DFT results

* InHf3N4 (Pm-3m): BLYP mean density of states in a window of roughly ±0.4 eV centred on E_F 0.268 states/eV per atom